{"compound": "α-cristobalite SiO2(101) surface with 4.9 single silanol groups per nm²", "system": "Hf atom (bonded to 4 F, and to 2 O of the surface) of intact adsorbed HfF4, areal coverage of 0.61 per square nanometer", "method": "PBEsol ΔSCF on r2SCAN+rVV10 geometries", "remark": "its lab check passed, but had no case like this; its calibration, in a metal, may not carry over; less sure for a transition metal in a compound", "Hf 4f7/2 XPS peak position on a binding-energy scale zeroed at the adsorbate-free surface's vacuum level and calibrated with one measured line [eV]": 23.22}
{"compound": "bare (-111) surface of monoclinic HfO2", "system": "surface Hf atom (bonded to 6 O, and to Xe of the adsorbate; 1.2 Å below the adsorbate-free surface's top heavy atom) beside reacted XeF2 (split into Xe (on Hf) and 2 × F (on Hf)), areal coverage of 0.76 per square nanometer", "method": "PBEsol ΔSCF on r2SCAN+rVV10 geometries", "remark": "its lab check passed, but had no case like this; its calibration, in a metal, may not carry over; other products may be lower; less sure for a transition metal in a compound", "Hf 4f7/2 XPS peak position on a binding-energy scale zeroed at the adsorbate-free surface's vacuum level and calibrated with one measured line [eV]": 21.42}